formula  case  functional  remark  result
α-cristobalite SiO2(101) with 4.9 single silanols per nm²  reaction O-SiI3* + NH3 → O-SiI2(NH2)* + HI (co-reactant's ligand exchange; following O-H* + SiI4 → O-SiI3* + HI; the grafted Si is bonded to one O of the surface), 1.63 nm² cell  transition-state theory on HSE06-D3(BJ)//r2SCAN+rVV10 with a CCSD(T) cluster correction  r2SCAN+rVV10 missed its lab check on barriers  log_10 r for barrier crossing from the gas phase (r in s⁻¹ per unoccupied site, p = 1 Torr, T = 100 °C) 2.4; log_10 r for barrier crossing from the gas phase (r in s⁻¹ per unoccupied site, p = 1 Torr, T = 200 °C) 2.5; log_10 r for barrier crossing from the gas phase (r in s⁻¹ per unoccupied site, p = 1 Torr, T = 300 °C) 2.6; log_10 r for barrier crossing from the gas phase (r in s⁻¹ per unoccupied site, p = 1 Torr, T = 400 °C) 2.7; log10(k/s⁻¹) from the adsorbed state at 100 °C 6.5; log10(k/s⁻¹) from the adsorbed state at 200 °C 8.2
Si(001)-(2×1):H with rebonded SB steps  reaction Ge2H6(g) + H* → GeH3* + GeH4(g) (exchange with a surface group; the molecule's Ge atom gives one of its own H atoms to the leaving group, and takes the surface's) at a surface Si atom that is rebonded to a step, 4.73 nm² cell  transition-state theory on RPBE//r2SCAN+rVV10  not checked against measurements  lg(r/s⁻¹) per free surface site, gas → TS, 1 Torr, 400 °C -9.3; lg(r/s⁻¹) per free surface site, gas → TS, 1 Torr, 600 °C -6.3; lg(r/s⁻¹) per free surface site, gas → TS, 1 Torr, 800 °C -4.4; lg(r/s⁻¹) per free surface site, gas → TS, 1 Torr, 1000 °C -3.1
β-Si3N4(0001) with NH2 and NH coverages of 6.0 and 6.0 nm⁻²  etch step (*N)2(*NH)HfF + HF(g) → (*N)2HfF2···*NH2 (HF adding across the Hf-N back bond (to *NH); Hf in place of the reacting Si atom; the site also has a dative bond to *NH), 1.50 nm² cell  transition-state theory on RPBE//r2SCAN+rVV10  r2SCAN+rVV10 missed its lab check on barriers  common logarithm of the rate in s⁻¹ per empty site for crossing the barrier from the gas at 1 Torr and 250 °C -0.6; common logarithm of the rate in s⁻¹ per empty site for crossing the barrier from the gas at 1 Torr and 600 °C 0.9; log10(k/s⁻¹) for barrier crossing from the adsorbed state at 25 °C 0.0; log10(k/s⁻¹) for barrier crossing from the adsorbed state at 250 °C 5.7; log10(k/s⁻¹) for barrier crossing from the adsorbed state at 600 °C 8.8
F/Ge(110) at a coverage of one F on every top-layer Ge atom  etch step (*Ge)(*GeF)2GeF + H2O(g) → (*Ge)(*GeF)2Ge(OH) + HF(g) (H2O replacing F), 1.36 nm² cell  transition-state theory on HSE06-D3(BJ)//r2SCAN+rVV10  r2SCAN+rVV10 missed its lab check on barriers  common logarithm of the rate in s⁻¹ per empty site for crossing the barrier from the gas at 1 Torr and 25 °C -0.1; common logarithm of the rate in s⁻¹ per empty site for crossing the barrier from the gas at 1 Torr and 250 °C 0.4; common logarithm of the rate in s⁻¹ per empty site for crossing the barrier from the gas at 1 Torr and 600 °C 0.8; log10(k/s⁻¹) for barrier crossing from the adsorbed state at 25 °C 3.7; log10(k/s⁻¹) for barrier crossing from the adsorbed state at 250 °C 7.1; log10(k/s⁻¹) for barrier crossing from the adsorbed state at 600 °C 8.9